Computed values

Crystal; Space group; System; Method; Remark; Result
the reaction HCOO* → HCO* + O* on Ru(10-15); -; -; r2SCAN+rVV10//rev-vdW-DF2; not checked against measurements; reaction energy (each species adsorbed separately) -0.27 eV
substitutional N at the O site in amorphous InGaZnO4; -; O site with Ga, Zn and In neighbors at 1.82, 2.01 and 2.11 Å in the pristine host, Fermi level at the CBM, relative to ½N2 and ½O2; r2SCAN; "a learned potential made the glass; not checked against measurements, and a related check on crystals missed; a single hole may be bound too weakly; one site in one model"; formation energy (charge 0) 4.57 eV
clean W(110); -; "reaction C6H6N* + H2O → aniline + OH* at a full inhibitor layer of aniline (bound by aniline → C6H6N* + ½ H2; 2.0 per nm²), 1.48 nm² supercell, gas pressure 10 Pa"; transition-state theory on rev-vdW-DF2//r2SCAN+rVV10; "r2SCAN+rVV10 missed its lab check on layers' densities and losses; a higher saddle may lie on the way; the saddle covers only part of the step; the top comes before the co-reactant splits"; "log10 of the reverse rate constant in s⁻¹ (250 °C) 7.8; log10 of the reaction probability per collision (250 °C) -12.4"
hafnon (hafnium(IV) silicate); -; silicon vacancy, total spin moment of 3 μB in the +1 charge state and 2 μB in the 0 charge state; r2SCAN; "the same atoms are lower as another defect; the spin is unsure; such energies were too low in their lab check"; "vertical emission energy if radiative (electron capture at charge +1) 4.18 eV; vertical photoionization energy (hole release from charge +1) 1.81 eV"
Q³ α-cristobalite SiO2(101) surface (4.9 SiOH nm⁻²); -; "band of the Si-O stretch of OH bonded to Hf and Si (mixed with the motion of the slab's own bonds; one mode per cell) at the reacting site after the step O-HfCl3* + NH3 → O-HfCl2(NH2)* + HCl (earlier: HfCl4 binds at O-H and loses Cl as HCl), cell area 1.6 nm²"; PBEsol; "such values missed their lab check in r2SCAN+rVV10; the product may have lower forms"; harmonic wavenumber 815 cm-1
non-crystalline Si3N4 with 4.3 surface NH2 and 4.3 surface NH per square nanometer; -; reaction N-H* + Ru(PhEt)(Et-chd) → N-Ru(PhEt)(Et-chd·H)* (Ru(PhEt)(Et-chd) = (1-ethyl-1,4-cyclohexadiene)(ethylbenzene)ruthenium), 1.16 nm² supercell; optB88-vdW//r2SCAN+rVV10; "r2SCAN+rVV10 missed its lab check on barriers; a lower path may exist; crowded by its periodic images; its edge-sharing tetrahedra may be unusually reactive; one patch of a glass that a learned potential made; the slab has a lower form"; activation barrier (from the adsorbed state) 1.61 eV
Al(N(CH3)2)(CH3) adsorbed on Mo(111); -; -; rev-vdW-DF2; -; "net Bader charge on the adsorbate -0.03 e; work function change on adsorption (one adsorbate per 1.2 nm²) -0.52 eV; highest harmonic wavenumber of the adsorbate 2971 cm-1"
diamond cubic Si; Fd-3m; C on Si's site next to N on Si's site, in its lowest form at each charge; DD-r2SCAN; -; "relaxation volume (charge 0) -35.4 Å³; slope of the formation energy with tensile biaxial strain in the (001) plane (charge 0) 276 meV/%; slope of the formation energy with tensile strain under uniaxial stress along [110] (charge 0, minimum over orientations) 32 meV/%; slope of the formation energy with tensile strain under uniaxial stress along [110] (charge 0, maximum over orientations) 226 meV/%"
amorphous HfO2 with 6.7 OH per nm²; -; reaction OH* + iPrOH → OiPr* + H2O (iPrOH = isopropanol), 1.19 nm² cell, gas at 10 Pa; transition-state theory on r2SCAN+rVV10; "this method missed its lab check on sticking probabilities; one patch of a glass that a learned potential made"; "log10 of the net rate per site in s⁻¹, ignoring competing reactions (150 °C) 3.7; log10 of the net rate per site in s⁻¹, ignoring competing reactions (250 °C) 4.1; log10 of the net rate per site in s⁻¹, ignoring competing reactions (350 °C) 4.0; log10 of the net rate per site in s⁻¹, ignoring competing reactions (450 °C) 3.8"
gas-phase reaction VHCl3 → VCl3 + H; -; -; ωB97M-V//PBE0-D3(BJ); "not checked against measurements; unsure, as CCSD(T) disagrees"; "bond dissociation enthalpy at 298 K 164.3 kJ/mol; Gibbs energy of reaction at 298 K and 1 bar 133 kJ/mol; Gibbs energy of reaction at 500 K and 1 bar 111 kJ/mol; Gibbs energy of reaction at 700 K and 1 bar 89 kJ/mol"